DFT results

BeHg6Se5Te2 [No. 160]
functional: DFT (r2SCAN)
D_calc: 7.535 g/cm^3
⟨dNN⟩: 2.607 angstrom
cell length a: 4.351 angstrom
unit-cell parameter c: 75.12 angstrom
⟨dNN⟩ (Be site, 4-fold coordination): 2.506 angstrom

La6As2SbBi2P [C2/m]
functional: TM
remark: doubtful: it includes the strain energy of another functional's geometry
heat of formation: -1.35 eV atom⁻¹

InGaB2N4 [No. 121]
functional: DFT-PBEsol
C13: 167.3 GPa
C33: 448.1 GPa
C44: 156.0 GPa
Hill-averaged Poisson ratio: 0.256
Vickers hardness predicted by an empirical model: 21.02 GPa
longitudinal acoustic velocity (polycrystalline average): 8.439 km s⁻¹

Li2ZnSiSe2S2 [No. 5]
functional: hybrid DFT (HSE06)
remark: without LO-TO splitting
maximum zone-center phonon frequency (no LO-TO splitting): 508 1/cm